Simulation summary

Crystal, Space group, Theory, Result
orthorhombic Mg2GeSiN4, Pmn21, r²SCAN, ρ 3.83 g/cm³; energy above the convex hull of competing phases 55 meV/atom; cohesive energy 4.89 eV/atom
monoclinic Sm2PdO4, P21/c, r²SCAN, ρ 8.03 g/cm³; energy above the convex hull of competing phases 16 meV/atom